At the r²SCAN level, tetragonal ScMgZrZn (P4mm, #99) shows a mean atomic spin moment of zirconium including its induced spin density of 0.46 Bohr magnetons.
According to r²SCAN, tetragonal BaLaCuCoO5 (P4mm, #99) has a mean atomic spin moment of copper including its induced spin density of 0.65 Bohr magnetons and a mean atomic spin moment of cobalt including its induced spin density of 3.58 Bohr magnetons.
According to r²SCAN, Ti2VZn (P4/mmm) (remark: With all its spins parallel, the crystal lies 65 meV per spin above this order in r2SCAN, which is far less than in the model. So its spins don't follow the model, and none of these values can be relied on) has a mean atomic spin moment of vanadium including its induced spin density of 2.37 Bohr magnetons.
At the r2SCAN+U level, monoclinic Mn2TiF8 (C2/m, #12) shows a mean atomic spin moment of manganese including its induced spin density of 5 Bohr magnetons.
At the r²SCAN level, tetragonal W2CoRh (P4/mmm, #123) shows a mean atomic spin moment of cobalt including its induced spin density of 1.25 Bohr magnetons.
At the r2SCAN+U level, monoclinic La2NiGeO6 (P2_1/c, #14) shows a mean atomic spin moment of nickel including its induced spin density of 2 Bohr magnetons.
At the r²SCAN level, rhombohedral Gd6MoO12 (R-3, #148) shows a mean atomic spin moment of gadolinium including its induced spin density of 7 Bohr magnetons.
According to r²SCAN, monoclinic KGd2CuMo4O16 (C2/c, #15) has a mean atomic spin moment of gadolinium including its induced spin density of 7 Bohr magnetons.